Cu2GeSe3 [Cmc21] was studied in PET-MAD-S 1.6 (machine-learned potential) (remark: without LO-TO splitting), where its highest Γ-point phonon frequency equals 266 cm-1.
Within PET-OMAD-S (machine-learned potential), HgAg2SiS2Te2 [Fmm2, orthorhombic] is found to have a volume per atom of 26.1 A^3/atom.
ZnFe2CrN [P4/mmm, tetragonal] was studied in r²SCAN, where its lowest q = 0 optical phonon frequency ν_opt (minus sign if imaginary) equals 169.3 cm-1.
Within GGA-PBEsol, GeNb3C3Sn [R3m, rhombohedral] is found to have a lowest q = 0 optical phonon frequency ν_opt (minus sign if imaginary) of -38.05 cm-1.